Computed values

PET-OMat-S (machine-learned potential) gives UCuAs2 (P4/nmm) a ΔEf of -0.48 eV per atom.
r2SCAN meta-GGA gives Co₂Al₅ (R-3m) (moments aligned ferromagnetically) (remark: doubtful: it includes the strain energy of another functional's geometry) a ΔEf of -0.12 eV per atom. As measured, Co2Al5 (ε, P63/mmc) has a formation enthalpy of -294 kJ/mol.